Simulation summary

Calculations on an O vacancy with added NH near the interface of amorphous Al2O3 on amorphous InGaZnO4 (0.2 Å into the amorphous InGaZnO4 from interface 1) with HSE06 (remark: one site in one model; a lower structure may be missing; the passivant doesn't stay bonded at the defect; includes a wider rearrangement of the stack; an unsure charge correction; not checked against measurements) yield a ΔE of passivation exchanging atoms with molecular N₂ and H₂ (negative means exothermic), EF = midgap of amorphous InGaZnO₄ of -0.43 eV and an energy of the passivation reaction with NH₃ that releases H₂ (negative = exothermic), EF at midgap of amorphous InGaZnO₄ of 0.68 eV. Calculations on an O-vacancy defect with NH added, near the a-SiO₂/a-InGaZnO₄ heterointerface (2.2 Å from interface 1 on the amorphous InGaZnO₄ side) with HISS (remark: one site in one model; a lower structure may be missing; the passivant doesn't stay bonded at the defect; includes a wider rearrangement of the stack; an unsure charge correction; not checked against measurements) yield a ΔE of passivation exchanging atoms with molecular N₂ and H₂ (negative means exothermic), EF = midgap of amorphous InGaZnO₄ of -0.13 eV and an energy of the passivation reaction with NH₃ that releases H₂ (negative = exothermic), EF at midgap of amorphous InGaZnO₄ of 1.09 eV.